DFT results

crystal & symmetry & system & functional & remark & result \\
\hline
Lu2Mo2C3 & C2/m & +1.5% biaxial strain in the (001) plane, other dimensions held & SCAN & - & near-Fermi-level density of states (DOS, window half-width ≈ 0.2 eV) 0.309 states/eV per atom \\
Au$_3$SO$_4$F & P$\bar{4}$3m & - & SevenNet-l3i5 (machine-learned potential) & without LO-TO splitting & highest-frequency Γ mode without LO–TO splitting 896 cm^-1 \\
Zr$_2$Ni$_3$Cu$_3$ & R32 & - & TPSS & - & near-Fermi-level density of states (DOS, window half-width ≈ 0.2 eV) 0.434 states/eV per atom \\
K3Tl3H4F2 & C2 & on the lattice of Cs3K3H4F2 & HSE12s & - & computed energy gap 1.01 eV \\
LuNiGa$_5$ & P4/mmm & +1.5% (001) biaxial strain & DFT (r2SCAN) & - & ε$_⊥$ (normal to the (001) plane) -0.958 % \\
MgZnLa$_2$In$_2$ & Cmme & - & PET-OMat-S (machine-learned potential) & - & enthalpy of formation -0.35 eV/atom \\
TiNbMo$_{14}$ & Cmmm & +1.5% [001] uniaxial strain & DFT-PBEsol & doubtful & energy difference ΔE with respect to the unstrained lattice 2.994 meV atom⁻¹ \\
ScTi$_2$In$_3$ & Cmmm & in the unit cell of ScZr$_2$In$_3$ & MGGAC & - & near-Fermi-level density of states (DOS, window half-width ≈ 0.2 eV) 0.949 states/eV per atom \\
MnPd$_2$Ni & P4/mmm & - & PET-OMat-S (machine-learned potential) & not the ground state; without LO-TO splitting & highest-frequency Γ mode without LO–TO splitting 227 cm^-1 \\
HfSnO$_4$ & Pnc2 & - & DFT-PBEsol & - & enthalpy of formation -2.69 eV/atom \\
Ni$_7$Ga & I4/mmm & in the unit cell of Fe$_7$Ga & HSEsol & - & near-Fermi-level density of states (DOS, window half-width ≈ 0.2 eV) 0.316 states/eV per atom; electron spin polarization in an energy window around E$_F$ -22.57 %; maximum local spin moment 0.949 μB \\
Sn$_2$HfO$_4$ & P4$_2$/mbc & - & DFT-PBEsol & - & mean atomic volume 17.0 Å3/atom \\